formula & symmetry & system & functional & remark & result \\
\hline
HfO$_{6}$Sr$_{2}$Ti(100) & I4/m & 11.2 Å film & GGA-PBE & doubtful: it includes the strain energy of another functional's geometry & surface energy 1.07 J/m2 \\
C$_{2}$Na$_{2}$Pt & P$\bar{3}$m1 & neutral Pt vacancy (V$_{Pt}$), 30-atom cell, from the pure elements & r²SCAN & - & formation energy 1.84 eV \\